Computed values

Ba4OSe3 (space group R-3m) | PBEsol | calculated band gap 1.73 eV
Br2HLa (space group R3m) | PET-MAD-S 1.6+D3(BJ) (machine-learned potential) | lowest optical phonon at the zone centre (negative if imaginary) 90.73 cm⁻¹